hydroxylated monoclinic HfO2(001), with 7.6 bridging OH per nm², then modified (OH replaced by Cl: 5.7 per nm²), recoil ejection of HfCl from the surface, HfCl with its bridging ligands kicked collectively along the outward normal, 4 Hf–O + 1 Hf–Cl + 1 Cl–Hf bonds to the surface, Hf depth 2.52 Å below the top atom, cell area 1.06 nm², 0 K
functional: HSE06 on r2SCAN geometries
remark: not checked against measurements
frozen-geometry removal energy E_rem of neutral HfCl: 19.09 eV

H-passivated Si(111) (one H per top-layer Si) after substitution of I for H at 2.6 nm⁻², recoil ejection of I from the surface, 1.15 nm² slab at 0 K, outermost I launched along the outward normal, 1 bond to substrate Si
functional: r2SCAN+rVV10 on r2SCAN geometries
remark: the same calculation in r2SCAN missed its lab check on differences between elements' cohesive energies
energy required to fully detach neutral I without re-optimisation of any atomic positions: 3.27 eV

bare wurtzite ZnO(10-10), recoil ejection of Zn from the surface, kick along the outward normal to the Zn atom, which has 3 Zn-O bonds to the surface and lies 0.34 Å below the highest atom, 1.34 nm² cell at 0 K
functional: PBEsol on r2SCAN geometries
remark: not checked against measurements
energy required to fully detach neutral Zn without re-optimisation of any atomic positions: 6.28 eV

reconstructed a-SiO2 surface with OH, further modified with 5.5 HF per nm², recoil ejection of SiF3 from the surface, center-of-mass impulse on SiF3 along the outward normal, with its Si atom 1.77 Å below the highest atom and 2 Si-O bonds to the substrate, cell area 1.45 nm², T = 0 K
functional: r2SCAN+rVV10 on r2SCAN geometries
remark: not checked against measurements; a learned potential made the glass
frozen-geometry removal energy E_rem of neutral SiF3: 10.36 eV

fluorinated bixbyite In2O3(111), with 10.1 F per nm², recoil ejection of F from the surface, 1.78 nm² slab at 0 K, outermost F launched along the outward normal, 1 bond to substrate In
functional: HSE06 on r2SCAN geometries
remark: not checked against measurements
energy required to fully detach neutral F without re-optimisation of any atomic positions: 4.25 eV

adsorbate-free amorphous Al2O3, recoil ejection of Al from the surface, momentum imparted along the outward normal to Al lying 1.23 Å below the uppermost atom and held to the surface by 4 Al-O bonds, 1.11 nm² surface cell at 0 K
functional: r2SCAN
remark: not checked against measurements; a learned potential made the glass
energy required to fully detach neutral Al without re-optimisation of any atomic positions: 15.32 eV

clean Mo(100) surface after addition of 5.1 S/nm², recoil ejection of S from the surface, outermost surface S, 5-fold coordinated to Mo, kicked straight out along the normal, lateral cell area 0.79 nm², 0 K
functional: PBEsol on r2SCAN geometries
remark: the same calculation in r2SCAN missed its lab check on differences between elements' cohesive energies
energy required to fully detach neutral S without re-optimisation of any atomic positions: 7.44 eV

clean Cu(111) surface after addition of 4.6 Br/nm², recoil ejection of CuBr from the surface, kick along the outward normal to the group CuBr as a whole with ligands that it shared with its neighbours, which has 9 Cu-Cu and 2 Br-Cu bonds to the surface and whose Cu lies 2.02 Å below the highest atom, 0.66 nm² cell at 0 K
functional: r2SCAN
remark: this method missed its lab check on differences between elements' cohesive energies
frozen-geometry removal energy E_rem of neutral CuBr: 4.84 eV

monolayer of MoS2, then modified (S replaced by Cl: 2.9 per nm²), recoil ejection of MoCl2 from the surface, kick along the outward normal to the group MoCl2 as a whole with ligands that it shared with its neighbours, which has 4 Mo-S and 4 Cl-Mo bonds to the surface and whose Mo lies 1.90 Å below the highest atom, 1.40 nm² cell at 0 K
functional: HSE06 on r2SCAN geometries
remark: not checked against measurements
frozen-geometry removal energy E_rem of neutral MoCl2: 9.54 eV

fluorinated anatase TiO2(001), with 4.7 terminal F per nm², recoil ejection of F from the surface, 1.28 nm² slab at 0 K, outermost F launched along the outward normal, 1 bond to substrate Ti
functional: HSE06 on r2SCAN geometries
remark: not checked against measurements
energy required to fully detach neutral F without re-optimisation of any atomic positions: 5.35 eV

surface obtained by adding 4.7 HCl units per nm² to clean Ge(100) with p(2×2) dimer buckling, recoil ejection of Cl from the surface, 1.28 nm² slab at 0 K, outermost Cl launched along the outward normal, 1 bond to substrate Ge
functional: r2SCAN
remark: this method missed its lab check on differences between elements' cohesive energies
energy required to fully detach neutral Cl without re-optimisation of any atomic positions: 3.69 eV

clean Al(111) surface after addition of 3.6 Cl/nm², recoil ejection of AlCl from the surface, kick along the outward normal to the group fragment of 1 Al and 1 Cl as a whole with ligands that it shared with its neighbours, which has 8 Al-Al and 1 Cl-Al bonds to the surface and whose Al lies 3.55 Å below the highest atom, 0.83 nm² cell at 0 K
functional: PBEsol on r2SCAN geometries
remark: the same calculation in r2SCAN missed its lab check on differences between elements' cohesive energies
frozen-atom removal energy (to take neutral fragment of 1 Al and 1 Cl far away with every atom frozen): 3.70 eV

GaAs(110) terminated by one OH per surface Ga atom and one H per surface As atom, recoil ejection of AsH from the surface, center-of-mass impulse on AsH along the outward normal, with its As atom 2.08 Å below the highest atom and 3 As-Ga bonds to the substrate, cell area 1.35 nm², T = 0 K
functional: HSE06 on r2SCAN geometries
remark: not checked against measurements
frozen-geometry removal energy E_rem of neutral AsH: 5.32 eV

rearranged amorphous InGaZnO4 with OH, then modified by replacing OH with Br (6.9 per nm²), recoil ejection of InBr from the surface, InBr kicked as a whole normal to and out of the surface, 3 In-O and 2 In-Br bonds to the surface, In lying 1.83 Å below the top atom, 1.16 nm² lateral cell, 0 K
functional: RPBE on r2SCAN geometries
remark: not checked against measurements; a learned potential made the glass
frozen-geometry removal energy E_rem of neutral InBr: 4.71 eV

clean W(110) surface after addition of 14.2 O/nm², recoil ejection of O from the surface, outermost surface O, 3-fold coordinated to W, kicked straight out along the normal, lateral cell area 0.85 nm², 0 K
functional: RPBE on r2SCAN geometries
remark: the same calculation in r2SCAN missed its lab check on differences between elements' cohesive energies
energy required to fully detach neutral O without re-optimisation of any atomic positions: 6.24 eV

initially bare cubic TaN(100), then modified (N replaced by 3 F: 5.2 per nm²), recoil ejection of F from the surface, outermost surface F, 2-fold coordinated to Ta, kicked straight out along the normal, lateral cell area 0.77 nm², 0 K
functional: r2SCAN+rVV10 on r2SCAN geometries
remark: not checked against measurements
energy required to fully detach neutral F without re-optimisation of any atomic positions: 6.14 eV